DFT results

Task: estimate the DFT (PBEsol) result for the twin boundary on the (-401) plane of β-Ga₂O₃ (remark: not checked against measurements).
Answer: EGB 0.891 J/m²